Simulation summary

Ta4Fe2NiPdSn4 in I-4, #82 was studied in DFT-r2SCAN, where its theoretical smallest direct gap equals 1.130 eV.